We ran r2SCAN on Li₃RhO₄ (Cmmm) (ε_biax = +2% in the (010) plane) and found that its atomic volume is 9.0 Å³/atom.

When K₂ZnSnBi₂ (P3m1) is calculated with PET-MAD-S 1.6 (machine-learned potential), the atomic volume is 37.9 Å³/atom.

When Mg₂GaSi (Amm2) (ε_[100] = -1.5%, uniaxial) is calculated with r2SCAN+SOC, the atomic volume is 19.0 Å³/atom.

We ran r2SCAN on La₂Ir₃Ge (R3̄m) and found that its atomic volume is 19.1 Å³/atom.

We ran MACE-MPA-0 (machine-learned potential) on Sc₃GaO (Pm3̄m) and found that its atomic volume is 16.7 Å³/atom.

When MgSn2 (R-3m) is calculated with r2SCAN, the atomic volume is 27.6 Å³/atom.

We ran PET-OMat-S (machine-learned potential) on LiAlC2O6 (R-3) and found that its atomic volume is 9.0 Å³/atom.

When AgBGeO₄ (I4̄) is calculated with MACE-MPA-0 (machine-learned potential), the atomic volume is 12.5 Å³/atom.